Computed values

The recoil ejection of WF from the surface of (110) surface of tungsten, initially bare, with 7.1 fluorine atoms added per square nanometer (WF with its shared ligands kicked outward normal to the surface, its W bonded to 10 surface W and 1 surface F atoms, its F atoms making 1 bonds to surface W, W 1.55 Å under the uppermost atom, 0.85 nm², 0 K, one run at 11.99 eV recoil) was studied in r2SCAN molecular dynamics, where its peak restoring force on the WF group equals 4.65 eV/Å, its increase in WF height at maximum force F_max equals 0.790 angstrom, its WF exit angle relative to the normal as it clears the surface equals 55 °, its E_trans,∥(WF) on clearing the surface equals 0.48 eV, its kinetic part of the WF rovibrational energy at escape equals 0.21 eV and its kinetic energy E_k of the slab as the WF comes free of the surface equals 1.18 eV.